vdW-DF2 predicts that Zn3S2Se (P3m1, no. 156) (at 4 GPa) has a computed band gap Eg of 1.32 eV. GGA-PBE gives MnFeC2O6 (R-3, no. 148) (biaxial ε∥ = -1.5%, (0001) plane) a computed band gap Eg of 0.00 eV.